Calculated properties

| crystal | symmetry | system | functional | remark | result |
|---|---|---|---|---|---|
| La$_3$AgSiSe$_7$ | P6$_3$, no. 173 | selenium-site sulfur (S$_{Se}$) (site 1 of 3), 1 out of 28 | CAM-B3LYP | - | theoretical widest gap near the Fermi level 5.381 eV; theoretical gap between filled and empty levels 5.381 eV |
| SrIrCoO$_6$ | P312, no. 149 | - | r2SCAN | - | energy of formation -1.46 eV/atom |
| CaAg$_2$In(110) surface | Fm-3m, no. 225 | 4.9 Å thin film | HSEsol | doubtful: it includes the strain energy of another functional's geometry | surface energy 0.69 J/m2 |
| MoPtNi$_4$ | F-43m, no. 216 | - | HSE06 | - | density of states within about 0.4 eV of the Fermi level 0.649 states/eV per atom |
| NbCrS$_5$ | P2$_1$/m, no. 11 | nanosheet, 2-layer | HSE06 | - | theoretical band gap 0.00 eV |
| ScNi$_2$Al$_3$ | P6$_3$/mmc, no. 194 | neutral aluminum antisite on the nickel site (Al$_{Ni}$), relative to the pure elements, supercell of 48 atoms | AM05 | doubtful: it includes the strain energy of another functional's geometry | defect formation energy 1.09 eV |
| Lu2Ru2O7 | Fd-3m | Mo substituting for Ru, 1 in 8 | PBEsol | - | substitution energy -2.93 eV |
| α-HGaO$_2$(010) surface | - | 4.5 Å thin film | HSE06 | - | distance between the film's outermost nuclei 5.375 Å; shortest distance between two atoms 0.970 Å |
| LaGa$_2$Al$_2$ | I4/mmm, no. 139 | lanthanum-site lutetium (Lu$_{La}$), 1 out of 9 | r2SCAN+SOC | - | substitution energy 1.27 eV |
| Mg2Cd2Se3Te | C2 | - | HSE06 | - | theoretical widest gap near the Fermi level 2.351 eV; theoretical gap between filled and empty levels 2.351 eV |
| In$_6$NPAs$_4$ | Pm, no. 6 | neutral copper interstitial defect (Cu$_{i}$), relative to the pure elements, supercell of 24 atoms | SOGGA11 | doubtful: it includes the strain energy of another functional's geometry | defect formation energy 0.77 eV |
| Ti2WMoS8 | Imm2 | neutral H interstitial, 24-atom cell | r2SCAN+D3(BJ) | - | largest shift of a host atom 0.129 Å |
| Sr$_2$Ga$_3$(001) surface | Cmcm, no. 63 | 8.6 Å thin film | r2SCAN | - | density of states within about 0.2 eV of the Fermi level 0.651 states/eV per atom |
| Ta$_4$Al$_5$ | I4/mmm, no. 139 | - | r2SCAN+rVV10 | - | density of states within about 0.4 eV of the Fermi level 0.380 states/eV per atom |
| Tl$_2$ZnSiTe$_4$(100) surface | I-42m, no. 121 | 12.5 Å thin film | LDA | - | theoretical smallest direct gap 0.683 eV |
| NaAg$_4$Cl$_5$(100) surface | I4/mmm, no. 139 | 5.8 Å thin film | vdW-DF-cx | doubtful: the cells may differ in a second way, such as a distortion that only some of them made, so their differences needn't come from the stated change | electron affinity 3.94 eV |